PBE0-D3(BJ) gives gaseous MoO2(acac)2 (acac: acetylacetonato) a shortest Mo-O distance (centre to ligand) of 1.675 Å, a longest Mo-O distance (centre to ligand) of 2.218 Å, an intrinsic atomic orbital charge on the central Mo of 1.81 e and a Bader charge on the central Mo of 2.79 e.
ωB97X-D3(BJ) gives gaseous MoOCl(OtBu)⁺ (doublet, cation of: (tert-butoxo)chlorooxomolybdenum) a shortest Mo-O distance (center to ligand) of 1.633 Å, a longest Mo-O distance (center to ligand) of 1.756 Å, a Mo-Cl distance of 2.194 Å, a smallest Cl-Mo-O angle of 113 degrees, a largest Cl-Mo-O angle of 117 degrees and a O-Mo-O angle of 112 degrees.